- MgZnGaAl2 (space group I4mm), Hg substituting for Al, 1 in 10: PBEsol near-Fermi-level density of states (DOS, window half-width ≈ 0.4 eV) 0.243 states/eV per atom
- Mn5FeGeGa (space group Amm2): PBEsol calculated density 8.577 g/cc, mean distance to the closest neighbouring atom 2.461 Å, unit-cell edge length a 4.095 Å, cell parameter along the b axis 5.099 Å, cell parameter along the c axis 8.769 Å, average bond length from Mn to its 12 closest atoms 2.525 Å